DFT results

ordered W0.5Mo0.5Ge (P-6m2, hexagonal), (11-20) slab, film 9.5 angstroms in thickness | optB88-vdW | E_vac − EF 4.37 eV
Au1 Cu1 Sn1 (F-43m, cubic), (110) slab, film 8.6 angstroms in thickness | r2SCAN+SOC (remark: doubtful) | E_vac − EF 4.59 eV
Al3 Rh1 (P63/mmc, hexagonal), (11-20) slab, film 10.6 angstroms in thickness | HSE06 | E_vac − EF 4.62 eV
MgTiAu4 (Cmmm), (010) surface, 17.2 Å film | GGA-PBEsol | E_vac − EF 5.00 eV
Bi1 C2 Ge1 Ti4 (P-6m2, hexagonal), (11-20) slab, film 6.3 angstroms in thickness | r²SCAN | E_vac − EF 3.58 eV
As1 La1 Zr1 (P4/nmm, tetragonal), (001) slab, film 8.2 angstroms in thickness | r²SCAN | E_vac − EF 2.62 eV
Ni2 Rh1 Sc3 (P4/mmm, tetragonal), (110) slab, film 8.9 angstroms in thickness | HSE06 | E_vac − EF 3.74 eV
Ba4 In1 O1 (I41/a, tetragonal), (001) slab, film 18.0 angstroms in thickness | HSE06 | E_vac − EF 2.04 eV
Nb5Te4 (I4/m), (101) surface, 3.4 Å film | r²SCAN | E_vac − EF 4.35 eV
CrIrNi, (010) film, about 8 Å thick (on the ordered crystal's own axes), with Mn for the outermost Cr | MS1 (remark: doubtful) | E_vac − EF 5.00 eV
Fr3Bi (Fm-3m), (110) surface, 13.3 Å film | GGA-PBEsol | E_vac − EF 2.14 eV
Al1 Hf6 Mo1 (I4/mmm, tetragonal), (100) slab, film 11.3 angstroms in thickness | GGA-PBEsol | E_vac − EF 4.17 eV